Relaxed structures from a DFT study of these cases:
- a Si dangling bond (backed by three O) with added SH near the interface of nitrided SiO2 on Si(001)
- a Si dangling bond (backed by three O) near the interface of nitrided SiO2 on Si(001)

They can include metastable forms and reference structures, such as a clean host or a free molecule. Learned potentials proposed many of the starting structures, and made any amorphous part.

A periodic cell (H5N9O79SSi169), relaxed in HSE06:
263
Lattice="12.1738 0 0 0 12.1738 0 0.1774 0.0424 29.7856" pbc="T T T"
O 0.71 5.755 0.173
O 4.873 9.845 0.23
O 7.197 2.588 0.342
Si 10.678 11.71 0.326
Si 1.583 0.286 0.358
Si 8.746 3.041 0.576
Si 3.995 5.366 0.579
Si 6.376 10.357 0.636
Si 5.766 1.91 0.695
O 1.256 3.394 0.662
Si 10.79 7.944 0.749
Si 3.427 9.253 0.744
Si 8.505 6.986 0.761
Si 0.07 6.334 1.607
Si 9.774 1.246 1.741
Si 1.39 2.194 1.763
Si 4.841 3.661 1.928
Si 8.612 4.956 1.914
Si 3.752 7.274 1.911
Si 7.351 8.635 1.93
Si 10.901 9.933 1.925
Si 6.099 0.031 2.021
Si 2.39 10.921 1.951
Si 11.624 1.833 3.114
Si 10.551 5.441 3.121
Si 8.015 0.615 3.238
Si 6.729 4.325 3.216
Si 1.836 6.75 3.158
Si 3.062 2.962 3.265
Si 5.556 7.91 3.265
Si 9.124 9.302 3.311
Si 0.594 10.322 3.291
Si 4.217 11.631 3.293
Si 7.37 2.477 4.547
Si 11.048 3.644 4.54
Si 2.424 4.876 4.507
Si 9.844 7.332 4.47
Si 0.03 0.04 4.563
Si 6.144 6.103 4.623
Si 1.242 8.508 4.609
Si 4.883 9.759 4.575
Si 3.69 1.235 4.694
Si 8.545 11.045 4.708
Si 9.197 3.082 5.904
Si 0.654 4.276 5.928
Si 4.263 5.486 5.896
Si 8.018 6.724 5.889
Si 11.591 7.922 5.937
Si 3.079 9.135 5.941
Si 1.832 0.63 5.975
Si 5.562 1.858 5.955
Si 6.691 10.387 5.966
Si 10.418 11.618 5.981
Si 6.121 0.031 7.326
Si 9.796 1.275 7.301
Si 1.257 2.476 7.31
Si 4.909 3.688 7.284
Si 8.595 4.91 7.276
Si 12.213 6.103 7.287
Si 3.686 7.302 7.285
Si 7.361 8.538 7.266
Si 11.01 9.757 7.3
Si 2.464 10.96 7.296
Si 7.973 0.633 8.645
Si 6.745 4.314 8.628
Si 5.529 7.916 8.626
Si 9.171 9.155 8.643
Si 11.611 1.876 8.665
Si 3.088 3.077 8.656
Si 10.402 5.52 8.655
Si 1.863 6.711 8.653
Si 0.662 10.342 8.665
Si 4.285 11.586 8.654
Si 12.23 0.019 9.981
Si 3.674 1.239 9.995
Si 7.362 2.473 9.968
Si 11.026 3.712 10.01
Si 2.502 4.91 10.028
Si 6.144 6.124 10.023
Si 9.781 7.34 10.021
Si 1.256 8.518 10.036
Si 4.894 9.739 9.989
Si 8.57 10.975 10.001
Si 5.521 1.861 11.296
Si 9.189 3.103 11.32
Si 6.723 10.351 11.328
Si 10.419 11.575 11.33
Si 1.863 0.613 11.364
Si 0.679 4.296 11.38
Si 4.32 5.548 11.405
Si 7.966 6.725 11.395
Si 11.596 7.938 11.401
Si 3.08 9.131 11.39
Si 6.073 0.017 12.625
Si 9.84 1.269 12.611
Si 1.309 2.454 12.708
Si 4.98 3.682 12.675
Si 8.584 4.881 12.74
Si 7.335 8.56 12.736
Si 2.418 10.946 12.74
Si 12.215 6.104 12.751
Si 3.708 7.364 12.823
Si 10.998 9.786 12.752
Si 7.956 0.673 13.828
Si 11.65 1.824 14.03
Si 3.185 3.061 14.014
Si 4.263 11.564 14.029
Si 6.766 4.259 14.101
Si 10.415 5.428 14.117
Si 1.825 6.743 14.14
Si 9.158 9.19 14.078
Si 5.565 7.984 14.187
Si 0.612 10.364 14.185
Si 7.408 2.366 15.336
Si 8.529 11.144 15.27
Si 3.753 1.231 15.373
Si 2.521 4.851 15.359
Si 9.786 7.305 15.36
Si 12.2 0.064 15.517
Si 11.046 3.576 15.474
Si 6.164 6.056 15.484
Si 4.955 9.887 15.535
Si 1.185 8.535 15.588
Si 10.114 0.026 16.645
Si 5.76 1.281 16.595
Si 9.364 2.42 16.643
Si 1.873 0.924 16.749
Si 0.88 3.872 16.698
Si 4.17 5.835 16.712
Si 7.933 6.981 16.711
Si 6.622 11.226 16.651
Si 3.188 8.906 16.805
Si 11.378 8.089 16.862
H 10.801 9.462 16.929
O 3.708 7.372 17.014
O 7.23 8.484 16.996
O 1.391 2.412 17.27
H 5.592 1.832 17.965
O 0.718 4.889 17.958
O 2.346 12.177 18.028
O 9.023 3.217 18.08
O 4.234 5.177 18.206
N 9.963 11.367 18.188
N 7.188 10.812 18.307
N 3.015 9.505 18.447
O 0.435 10.518 18.362
Si 7.038 9.112 18.493
Si 1.968 10.816 18.834
Si 8.423 6.701 19.009
O 5.572 8.762 19.033
Si 8.475 11.676 19.041
Si 11.201 7.486 19.211
Si 11.202 10.615 19.154
O 8.203 1.103 19.263
O 8.133 8.291 19.379
Si 8.385 2.707 19.481
Si 0.845 5.24 19.527
O 7.166 5.844 19.531
Si 4.075 8.749 19.61
Si 3.819 5.601 19.719
N 9.961 6.232 19.687
O 0.436 6.809 19.697
O 6.913 3.296 19.872
O 3.724 7.201 19.929
N 10.98 9.055 19.986
O 2.347 4.998 20.064
O 11.89 4.369 20.292
O 11.319 11.748 20.335
O 1.971 11.018 20.439
Si 6.56 4.742 20.533
O 8.762 11.123 20.54
Si 10.375 4.814 20.708
O 4.962 4.938 20.661
N 9.39 3.324 20.772
O 4.041 9.603 20.99
Si 10.061 11.695 21.354
Si 10.704 9.077 21.707
Si 2.903 10.534 21.674
O 7.348 5.012 21.926
O 9.693 0.892 22.011
O 9.286 8.354 22.038
Si 9.287 2.413 22.275
O 10.515 5.289 22.283
O 10.491 10.547 22.375
O 3.476 11.886 22.351
O 11.989 8.499 22.515
O 2.146 9.62 22.767
O 7.843 2.318 23.046
O 5.854 0.549 23.09
O 10.453 2.907 23.26
Si 7.068 5.709 23.357
O 7.328 7.316 23.367
Si 11.06 4.368 23.522
O 5.488 5.494 23.499
Si 8.544 8.384 23.484
Si 4.323 0.311 23.577
O 0.498 4.358 23.552
Si 0.863 9.115 23.606
H 10.627 7.035 23.824
Si 6.978 1.303 23.992
O 2.941 5.305 24.038
O 8.122 9.816 24.14
O 3.841 1.755 24.173
O 7.894 4.952 24.529
O 0.361 10.383 24.456
O 7.936 0.201 24.63
Si 1.62 4.62 24.679
Si 4.422 5.454 24.678
O 1.173 7.949 24.682
S 9.993 7.706 24.785
O 4.226 11.394 24.765
O 10.478 4.823 24.954
Si 8.643 11.026 25.122
O 10.223 11.34 25.063
O 6.163 2.016 25.23
Si 4.6 2.472 25.449
O 1.937 3.291 25.532
O 4.644 4.094 25.524
O 4.662 6.805 25.537
Si 9.025 4.652 25.663
Si 11.635 10.887 25.685
O 1.057 5.604 25.789
O 5.472 9.417 25.895
Si 0.948 7.156 26.079
Si 4.433 10.646 26.162
O 8.951 3.147 26.274
Si 5.433 7.89 26.473
O 0.26 12.051 26.463
O 3.079 9.944 26.72
O 8.314 10.733 26.683
O 11.701 7.23 26.806
O 6.929 7.413 26.765
O 11.377 9.777 26.815
N 3.765 2.049 26.917
O 8.843 5.648 26.904
Si 2.274 2.926 27.078
O 2.035 7.592 27.164
O 4.863 11.758 27.276
O 10.761 1.519 27.467
Si 10.947 8.431 27.55
Si 9.342 2.264 27.587
Si 8.264 6.992 27.561
O 9.353 8.185 27.554
Si 12.194 0.843 27.739
O 1.126 1.997 27.684
Si 3.047 8.673 27.735
H 7.241 1.298 27.788
O 4.524 7.995 27.81
N 8.21 1.016 27.857
Si 4.196 0.85 28.065
O 2.288 4.225 28.072
Si 8.43 11.514 28.109
O 9.495 3.294 28.847
O 9.867 11.306 28.866
O 2.923 0.42 28.973
O 5.316 1.485 29.044
O 7.309 10.819 29.045
O 7.929 6.722 29.108
O 11.479 8.463 29.054
H 5.071 5.615 29.201
O 2.638 9.104 29.22
N 0.181 0.113 29.331
Si 2.049 4.686 29.628
